DFT results

Si(100)-(2×1):Cl with Cl–Si–Si–Cl dimers, surface Cl atom (bonded to Al of the adsorbate; 2.6 Å above the adsorbate-free surface's top heavy atom) beside reacted AlMe3 (split into C2H6AlCl (with Cl from the slab, with no bond to the surface) and CH3 (on Si)), coverage 0.85 × 10¹⁴ cm⁻²
functional: r2SCAN ΔSCF on r2SCAN+rVV10 geometries
remark: its lab check passed, but had no case like this; other products may be lower
Cl 2p3/2 binding energy (referenced to the vacuum level of the adsorbate-free surface, calibrated to one measured line): 204.22 eV

bare m-HfO2(001) surface, Cl atom (in ClMoO2; bonded to Mo, and to Hf of the surface) of reacted MoO2Cl2 (split into ClMoO2 (on Hf and O) and Cl (on Hf)), coverage 0.95 × 10¹⁴ cm⁻²
functional: PBEsol ΔSCF on r2SCAN+rVV10 geometries
remark: its lab check passed, but had no case like this; the surface is metastable, as it has a lower form; other products may be lower
Cl 2p3/2 binding energy (referenced to the vacuum level of the adsorbate-free surface, calibrated to one measured line): 203.96 eV

Ru(0001), with a quarter layer of O in hcp hollows (2×2), Cl atom (in Cl2Si; bonded to Si) of reacted SiHCl3 (split into Cl2Si (on O and Ru), H (on Ru) and Cl (on Ru)), coverage 0.99 per nm²
functional: RPBE ΔSCF on r2SCAN+rVV10 geometries
remark: its lab check passed, but had no case like this; other products may be lower
Cl 2p3/2 XPS peak position on a Fermi-referenced binding-energy scale calibrated with one measured line: 198.80 eV

clean Mo(110), Cl atom (in Cl2Mo; bonded to Mo, and to Mo of the surface) of the adsorbed product of the step MoCl3* → MoCl2* + Cl* (earlier: MoCl5 dissociates at its bond to Cl, then the fragment gives Cl to the face), coverage 0.89 × 10¹⁴ cm⁻²
functional: PBEsol ΔSCF on r2SCAN+rVV10 geometries
remark: its lab check passed, but had no case like this; the product may have lower forms
Cl 2p3/2 XPS peak position on a Fermi-referenced binding-energy scale calibrated with one measured line: 198.90 eV

OH-terminated α-cristobalite SiO2(101) bearing 4.9 single Si–OH groups per square nanometer, Cl atom (bonded to Zn; accepting an H bond from O; one of 2 alike) of intact adsorbed ZnCl2, coverage 0.61 × 10¹⁴ cm⁻²
functional: HSE06 ΔSCF on r2SCAN+rVV10 geometries
remark: its lab check passed, but had no case like this
Cl 2p3/2 binding energy (referenced to the vacuum level of the adsorbate-free surface, calibrated to one measured line): 204.30 eV

am-InGaZnO4 with a surface OH concentration of 6.9 per nm², Cl atom (in Cl2HSi; bonded to Si; accepting an H bond from O; one of 2 alike) of reacted SiHCl3 (split into Cl2HSi (on O) and Cl (on Ga)), coverage 0.86 × 10¹⁴ cm⁻²
functional: r2SCAN ΔSCF on r2SCAN+rVV10 geometries
remark: its lab check passed, but had no case like this; one small patch, and a learned potential made the glass; the surface is metastable, as it has a lower form; other products may be lower
Cl 2p3/2 binding energy (referenced to the vacuum level of the adsorbate-free surface, calibrated to one measured line): 205.30 eV